RPBE-D3//r²SCAN+rVV10 run on Ti(OMe)4 adsorbed on α-cristobalite SiO2(101) with 4.9 single silanols per nm², coverage 0.61 per nm², intact (remark: the same calculation in r2SCAN+rVV10 missed its lab check; counts from the monomer, though the vapour can be largely dimers) finished: adsorption energy E_ads (negative = exothermic) = -1.09 eV